1. clean amorphous InGaZnO4 surface, surface Zn atom (bonded to 3 O, and to O of the adsorbate; 1.5 Å below the adsorbate-free surface's top heavy atom) beside intact adsorbed CO2, adsorbate coverage of 0.86 per nm²: PBEsol ΔSCF on r²SCAN+rVV10 geometries (remark: its lab check passed, but had no case like this; one small patch, and a learned potential made the glass; a bond of the surface opens) binding energy offset of the zinc 2p3/2 photoemission peak from the substrate's own peak 0.34 eV
2. hydroxylated wurtzite ZnO(0001), with 5.6 bridging OH per nm², surface Zn atom (bonded to 4 O; 1.3 Å below the adsorbate-free surface's top heavy atom; one of 2 alike) beside reacted HBr (split into Br (on Zn) and H (on O)), coverage 0.92 per nm²: PBEsol ΔSCF on r²SCAN+rVV10 geometries (remark: its lab check passed, but had no case like this; the slab has an unscreened polarization field; the slab's own field lowers the top's lines by roughly 0.2 eV against the substrate's; other products may be lower) binding energy offset of the zinc 2p3/2 photoemission peak from the substrate's own peak 0.42 eV